Computed values

Compound & Symmetry & Case & Functional & Remark & Result \\
\hline
near-interfacial Si_i defect in a SiO$_{2}$/Si$_{3}$N$_{4}$ stack & - & 1.8 Å into the amorphous SiO2 from interface 1, bonded to 1 N + 2 O + 1 Si at charge +2, bonded to 2 O + 2 Si at charge 0 & hybrid DFT (HSE06) & one site in one model; shallow levels aren't counted; includes a wider rearrangement of the stack; the defect moves or rebonds away from this site & equilibrium trap charge state with E$_{F}$ at E$_{v}$ of a-Si$_{3}$N$_{4}$ 2 e; charge state of lowest formation energy at the conduction band minimum of amorphous Si$_{3}$N$_{4}$ 0.00 e \\
near-interfacial V_O in an amorphous La$_{2}$O$_{3}$/SiO$_{2}$ bilayer, both layers amorphous & - & 4.9 Å into the amorphous La2O3 from interface 1, at a site bonded to 4 La & hybrid DFT (HSE06) & one site in one model & net spin magnetic moment in charge state 0 0.00 Bohr magnetons; smallest La-La interatomic distance across the vacant site (charge state 0) 4.69 Å; Hirshfeld spin population of the most spin-polarized atom, La, charge state 0 0.20 Bohr magnetons \\
amorphous In-Ga-Zn-O (In:Ga:Zn = 2:1:3) & - & H atom (neighbours Zn at 1.61 Å (which has 4 O), Zn at 1.96 Å (4 O), In at 2.43 Å (3 O); nearest O at 2.45 and 2.70 Å) at an O vacancy holding one H (charge -1; as H on metal; the missing O was bonded to 2 In, 1 Ga and 1 Zn; nearest metals In at 1.8 Å, In at 2.2 Å, Ga at 2.4 Å, Zn at 2.8 Å and Zn at 3.4 Å) & LAK on r2SCAN geometries & such values missed their lab check, which had only other elements; a learned potential made the glass; it may ionize in a larger cell; metals trap two of the electrons, and in HSE06 such forms are almost never as stable as charge +1; includes a lasting rearrangement of the glass & ²H quadrupolar coupling constant (C_Q) 0.053 MHz; asymmetry η$_{Q}$ of the quadrupole coupling tensor 0.32 \\
HfO2/SiO2 on Si0.75Ge0.25(001) strained to Si & - & O atom (bonded to 2 Si at 1.61 to 1.63 Å with an angle of 147°; 2.5 Å from the defect's centre; 1.0 Å into the amorphous SiO2 from the Si0.75Ge0.25/SiO2 interface at the channel's upper face) at an O vacancy with added F (charge +1; at the Si0.75Ge0.25/SiO2 interface at the channel's upper face) in a stack & HSE06 ΔSCF & atoms' shifts narrowly missed their lab check; one small model of the interface; the alloy is an ordered stand-in & XPS binding-energy shift of O 1s from the same atom's defect-free value 0.73 eV \\
cubic molybdenum (Mo) & No. 229 & F_Mo–H_i pair (with F off-center), 108-site supercell, 2.37 Å apart, sharing no host neighbours, F beside 5 Mo, H beside 3 Mo & DFT (r2SCAN) & - & closest H-Mo contact 1.88 Å \\
rutile tin dioxide & No. 136 & substitutional Ru on the Sn site, charge +1, spin 3/2, about D2h symmetry, nucleus: Ru with 6 O at 1.95 to 1.98 Å, part of the defect and with the most spin & DD-PBE0 on HSE06 geometries & not checked against measurements & ¹⁰¹Ru quadrupole coupling constant C$_{Q}$ 49.2 MHz \\
single Hf atom on freestanding 1H-MoSe$_{2}$ monolayer with two adjacent Se column vacancies (four Se atoms missing) & - & at the transition state for passing through & r2SCAN+rVV10 & - & deformation energy of the sheet 2.16 eV \\
bulk MnCl2 & R-3m & etch reaction MnCl2(s) + iPrOH(g) → MnCl(OiPr)(g) + HCl(g) & rev-vdW-DF2//r2SCAN+rVV10 & only r2SCAN+rVV10 has a lab check's verdict & energy change of the overall reaction per etched atom 2.58 eV \\
cubic boron nitride & - & substitutional Cu on the B site, net spin 2 μB at charge 0 and 1 μB at charge -1, in a metastable form at charge 0 & DD-r2SCAN & - & total mass-weighted distortion ΔQ (0/-1) 0.77 amu^½ Å; largest shift in atomic position between the relaxed 0 and -1 charge states 0.07 Å \\
cubic gallium arsenide & - & substitutional Cr on the Ga site, charge 0, spin 3/2, about C3v symmetry, nucleus: Ga with 4 As at 2.45 to 2.47 Å, 3.99 Å from the atom with the most spin, mean of 6 alike & hybrid DFT (HSE06) & - & Voronoi atomic spin population ρ -0.001 electrons; s-orbital spin population in the atom's PAW sphere 0.004 electrons; d contribution to the site's PAW-sphere spin magnetisation -0.004 electrons \\
α-tin monoxide & - & vacancy–H defect pair (V$_{\mathrm{O}}$–H$_{\mathrm{i}}$), charge +1, Cs but nearly D2d symmetry, local vibrational mode: the 2nd highest of 3 & DFT (r2SCAN) & the H fills the vacancy; less sure, as it changed much in a smaller cell & fraction of the mode's kinetic energy localized on the defect's H atom 0.93; mode kinetic energy fraction on O at 2.61 Å from the defect's H 0.03; mode kinetic energy fraction on O at 2.65 Å from the defect's H 0.02; angle of the mode eigenvector to the crystallographic c axis at the defect's hydrogen atom 88 deg \\
amorphous In-Ga-Zn-O (In:Ga:Zn = 1:3:2) & - & In atom (with a share of the trapped electrons; neighbours O at 2.19, 2.26, 2.28, 2.33 and 2.39 Å; nearest metal Zn at 2.76 Å; 1.8 Å from the defect) at an O vacancy (charge 0; the missing O was bonded to 1 In and 2 Zn; nearest metals Zn at 1.8 Å, In at 1.8 Å, Zn at 1.8 Å, In at 3.4 Å and In at 3.4 Å) & HSE06 ΔSCF on r2SCAN geometries & not checked against measurements; a learned potential made the glass & In 3d chemical shift in binding energy, referenced to the average of all In sites in the defect-free film -0.45 eV \\
(-111)-oriented monoclinic HfO$_{2}$ after surface hydroxylation (2.3 × 10¹⁴ terminal and 2.3 × 10¹⁴ bridging OH groups/cm²) & - & I atom (bonded to H, and to Hf of the surface) of intact adsorbed HI, coverage 0.76 per nm² & HSE06 ΔSCF on r2SCAN+rVV10 geometries & not checked against measurements; at best metastable, as a reacted form is lower & I 3d5/2 core-level shift (CLS) from the line of I bound to H in gas-phase HI -1.20 eV \\
ε-TaN(10-11), N-terminated, with one N at 0.8 Å depth replaced by Mg & - & Mg relaxes off the site & rev-vdW-DF2 & this method missed its lab check on pure metals; reference state: metastable, as a structure with a displaced host atom lies over 1 eV lower & E$_{seg}$ (vs. equivalent site 4.8 Å deep, negative when this site is preferred) -8.74 eV \\
wurtzite gallium nitride & - & Fe–P defect pair (Fe$_{\mathrm{Ga}}$–P$_{\mathrm{N}}$), charge +1, spin 2, about C3v symmetry, nucleus: N with 1 Fe at 1.91 Å and 3 Ga at 1.96 to 1.98 Å, 1.91 Å from the atom with the most spin, mean of 3 alike & hybrid DFT (HSE06) & may be spin-contaminated & p-projected spin magnetization within the atom's PAW sphere 0.074 electrons \\
bare Rh(111) & - & band of the bend of CH bonded to two C and Rh (the 5th highest in wavenumber of 6 such; 2 modes per cell) at the reacting site before the step C5H5* + H* → CpH (earlier: CpH dissociates at a bond to H), 1.0 nm² cell & rev-vdW-DF2 & not checked against measurements & I$_{IR}$ per cell (E ⊥ surface) 0.1 km/mol \\